DFT results

- Al6AsSb5 [Pmm2]: rMS-RPBEl hole conductivity effective mass (directional harmonic mean) 0.307 m_e
- HfSc2MgO6 [No. 148]: DFT (LDA) (remark: doubtful) hole conductivity effective mass (directional harmonic mean) 2.927 m_e
- Ca4AsSbO [No. 107]: v2-sregTM hole conductivity effective mass (directional harmonic mean) 0.337 m_e
- VAgF6 [No. 12]: DFT-PBEsol (remark: doubtful) hole conductivity effective mass (directional harmonic mean) 1.582 m_e
- Ag2Ba2Se3 [No. 12]: DFT-r2SCAN hole conductivity effective mass (directional harmonic mean) 0.522 m_e
- Tl2SCl6 [No. 225]: DFT-r2SCAN hole conductivity effective mass (directional harmonic mean) 1.530 m_e
- ZnHg2PbTe4 [No. 25]: DFT-r2SCAN hole conductivity effective mass (directional harmonic mean) 0.666 m_e
- NbAg3O4 [No. 44]: TASK (remark: doubtful) hole conductivity effective mass (directional harmonic mean) 1.566 m_e